DFT results

gaseous RhF6, name: rhodium hexafluoride
functional: ωB97M-V//ωB97X-D3(BJ)
remark: spin-contaminated
F 2p weight in the hole orbital created by vertical ionization: 75 %
Rh 4d weight in the hole orbital created by vertical ionization: 24 %
root-mean-square (RMS) radius of the orbital from which the electron is removed in vertical ionization: 1.4 angstrom

gaseous CH3CF3, name: 1,1,1-trifluoroethane
functional: ωB97M-V//ωB97X-D3(BJ)
F 2p weight in the hole orbital created by vertical ionization: 55 %
C 2p weight in the hole orbital created by vertical ionization: 34 %
H 1s weight in the hole orbital created by vertical ionization: 5 %
root-mean-square (RMS) radius of the orbital from which the electron is removed in vertical ionization: 1.5 angstrom

gaseous GaF3(CO), name: carbonyltrifluorogallium
functional: ωB97M-V//ωB97X-D3(BJ)
F 2p weight in the hole orbital created by vertical ionization: 100 %
root-mean-square (RMS) radius of the orbital from which the electron is removed in vertical ionization: 1.9 angstrom